Computed values

crystal  space group  method  remark  result
IrCu₃  Pnma, no. 62  r2SCAN meta-GGA  -  ratio of the second-greatest to the greatest of the three principal plasma energies 0.90; share of sunlight that a flat surface absorbs 37 %; transmittance of daylight through a film 10 nm thick 16 %; plasmonic quality −ε1/ε2 at 633 nm 0.08; reflectance at 633 nm 61 %; contrast of the reflectance between polarisations at 633 nm 9 points
YNiIn  P6̄2m, no. 189  r²SCAN+rVV10  -  ratio of the second-greatest to the greatest of the three principal plasma energies 0.62; share of sunlight that a flat surface absorbs 44 %; transmittance of daylight through a film 200 nm thick 0.00 %; plasmonic quality −ε1/ε2 at 555 nm 0.00; reflectance at 555 nm 55 %; contrast of the reflectance between polarisations at 555 nm 2 points
BiInO₄  Cmmm, no. 65  r²SCAN+rVV10  only rough, in a semimetal  ratio of the second-greatest to the greatest of the three principal plasma energies 0.91
PrRu2Al10  Cmcm  r2SCAN meta-GGA  -  ratio of the second-greatest to the greatest of the three principal plasma energies 0.98; share of sunlight that a flat surface absorbs 43 %; transmittance of daylight through a film 10 nm thick 14 %; plasmonic quality −ε1/ε2 at 532 nm 0.00; reflectance at 532 nm 57 %; contrast of the reflectance between polarisations at 532 nm 5 points
Mn₂Pd₄AlSn  R3̄m, no. 166  r2SCAN meta-GGA  -  ratio of the second-greatest to the greatest of the three principal plasma energies 1; share of sunlight that a flat surface absorbs 35 %; transmittance of daylight through a film 10 nm thick 49 %; plasmonic quality −ε1/ε2 at 633 nm 0.69; reflectance at 633 nm 57 %; contrast of the reflectance between polarisations at 633 nm 2 points
Pr₄Ni₃C₅  C2/m, no. 12  r2SCAN meta-GGA  -  ratio of the second-greatest to the greatest of the three principal plasma energies 0.86; share of sunlight that a flat surface absorbs 51 %; transmittance of daylight through a film 10 nm thick 38 %; plasmonic quality −ε1/ε2 at 633 nm 0.00; reflectance at 633 nm 47 %; contrast of the reflectance between polarisations at 633 nm 16 points
merenskyite (PdTe₂)  -  r2SCAN meta-GGA  -  ratio of the second-greatest to the greatest of the three principal plasma energies 1; share of sunlight that a flat surface absorbs 24 %; plasmonic quality −ε1/ε2 at 1064 nm 0.33; reflectance at 1064 nm 71 %; contrast of the reflectance between polarisations at 1064 nm 8 points
Nb2SnC MAX phase  P63/mmc  r2SCAN meta-GGA  -  ratio of the second-greatest to the greatest of the three principal plasma energies 1; share of sunlight that a flat surface absorbs 40 %; transmittance of daylight through a film 200 nm thick 0.00 %; plasmonic quality −ε1/ε2 at 555 nm 0.00; reflectance at 555 nm 44 %; contrast of the reflectance between polarisations at 555 nm 20 points
CdSnSb2  I-42d  r²SCAN+rVV10  only rough, in a semimetal  ratio of the second-greatest to the greatest of the three principal plasma energies 0.85
Sc₄GeSe₃  C2/m, no. 12  r2SCAN meta-GGA  -  ratio of the second-greatest to the greatest of the three principal plasma energies 1; share of sunlight that a flat surface absorbs 58 %; transmittance of daylight through a film 10 nm thick 43 %; plasmonic quality −ε1/ε2 at 633 nm 0.00; reflectance at 633 nm 32 %; contrast of the reflectance between polarisations at 633 nm 2 points
LaAl  Cmcm  r2SCAN meta-GGA  -  ratio of the second-greatest to the greatest of the three principal plasma energies 0.86; share of sunlight that a flat surface absorbs 37 %; transmittance of daylight through a film 10 nm thick 17 %; plasmonic quality −ε1/ε2 at 633 nm 0.12; reflectance at 633 nm 61 %; contrast of the reflectance between polarisations at 633 nm 3 points
TiCuGeAs  P4/nmm  r2SCAN meta-GGA  -  ratio of the second-greatest to the greatest of the three principal plasma energies 1; share of sunlight that a flat surface absorbs 45 %; transmittance of daylight through a film 10 nm thick 21 %; plasmonic quality −ε1/ε2 at 633 nm 0.00; reflectance at 633 nm 49 %; contrast of the reflectance between polarisations at 633 nm 8 points
FeCo₂  P4/mmm, no. 123  r2SCAN meta-GGA  -  ratio of the second-greatest to the greatest of the three principal plasma energies 1; share of sunlight that a flat surface absorbs 35 %; transmittance of daylight through a film 200 nm thick 0.00 %; plasmonic quality −ε1/ε2 at 555 nm 0.00; reflectance at 555 nm 50 %; contrast of the reflectance between polarisations at 555 nm 0 points
L21 Cu₂ZrAl  -  r2SCAN meta-GGA  -  ratio of the second-greatest to the greatest of the three principal plasma energies 1; share of sunlight that a flat surface absorbs 49 %; transmittance of daylight through a film 200 nm thick 0.00 %; plasmonic quality −ε1/ε2 at 555 nm 0.00; reflectance at 555 nm 45 %; contrast of the reflectance between polarisations at 555 nm 0 points
Ti₈C₄N₃  C2/m, no. 12  r2SCAN meta-GGA  -  ratio of the second-greatest to the greatest of the three principal plasma energies 0.93; share of sunlight that a flat surface absorbs 48 %; transmittance of daylight through a film 10 nm thick 34 %; plasmonic quality −ε1/ε2 at 633 nm 0.00; reflectance at 633 nm 48 %; contrast of the reflectance between polarisations at 633 nm 9 points
Sr3Ni4Zn4  I-43m  r2SCAN meta-GGA  -  ratio of the second-greatest to the greatest of the three principal plasma energies 1; share of sunlight that a flat surface absorbs 39 %; transmittance of daylight through a film 200 nm thick 0.00 %; plasmonic quality −ε1/ε2 at 555 nm 0.44; reflectance at 555 nm 55 %; contrast of the reflectance between polarisations at 555 nm 0 points
YZrB₄  P6/mmm, no. 191  r2SCAN meta-GGA  -  ratio of the second-greatest to the greatest of the three principal plasma energies 1; share of sunlight that a flat surface absorbs 51 %; transmittance of daylight through a film 10 nm thick 30 %; plasmonic quality −ε1/ε2 at 633 nm 0.00; reflectance at 633 nm 39 %; contrast of the reflectance between polarisations at 633 nm 5 points
BaPdGe₂  Pmmn, no. 59  r2SCAN meta-GGA  -  ratio of the second-greatest to the greatest of the three principal plasma energies 0.89; share of sunlight that a flat surface absorbs 53 %; transmittance of daylight through a film 10 nm thick 37 %; plasmonic quality −ε1/ε2 at 633 nm 0.00; reflectance at 633 nm 42 %; contrast of the reflectance between polarisations at 633 nm 7 points
Zr₅Sn₃  P6₃/mcm, no. 193  r²SCAN+rVV10  -  ratio of the second-greatest to the greatest of the three principal plasma energies 0.68; share of sunlight that a flat surface absorbs 48 %; transmittance of daylight through a film 10 nm thick 23 %; plasmonic quality −ε1/ε2 at 1550 nm 0.00; reflectance at 1550 nm 62 %; contrast of the reflectance between polarisations at 1550 nm 16 points
Sc₂BiAs  R3̄m, no. 166  r²SCAN+rVV10  -  ratio of the second-greatest to the greatest of the three principal plasma energies 1; share of sunlight that a flat surface absorbs 56 %; transmittance of daylight through a film 10 nm thick 30 %; plasmonic quality −ε1/ε2 at 1064 nm 0.00; reflectance at 1064 nm 46 %; contrast of the reflectance between polarisations at 1064 nm 1 points
Ni₄SiB  Pnma, no. 62  r2SCAN meta-GGA  -  ratio of the second-greatest to the greatest of the three principal plasma energies 0.64; share of sunlight that a flat surface absorbs 45 %; transmittance of daylight through a film 10 nm thick 26 %; plasmonic quality −ε1/ε2 at 633 nm 0.00; reflectance at 633 nm 51 %; contrast of the reflectance between polarisations at 633 nm 5 points
CuAsTe  Pnma, no. 62  r²SCAN+rVV10  -  ratio of the second-greatest to the greatest of the three principal plasma energies 0.90; share of sunlight that a flat surface absorbs 59 %; transmittance of daylight through a film 200 nm thick 0.00 %; plasmonic quality −ε1/ε2 at 555 nm 0.00; reflectance at 555 nm 40 %; contrast of the reflectance between polarisations at 555 nm 3 points
Y₄InTe₃  Cmmm, no. 65  r²SCAN+rVV10  -  ratio of the second-greatest to the greatest of the three principal plasma energies 0.99; share of sunlight that a flat surface absorbs 58 %; transmittance of daylight through a film 10 nm thick 46 %; plasmonic quality −ε1/ε2 at 633 nm 0.00; reflectance at 633 nm 37 %; contrast of the reflectance between polarisations at 633 nm 4 points
HfNb2C  Cmmm  r2SCAN meta-GGA  -  ratio of the second-greatest to the greatest of the three principal plasma energies 0.72; share of sunlight that a flat surface absorbs 42 %; transmittance of daylight through a film 200 nm thick 0.00 %; plasmonic quality −ε1/ε2 at 555 nm 0.00; reflectance at 555 nm 52 %; contrast of the reflectance between polarisations at 555 nm 3 points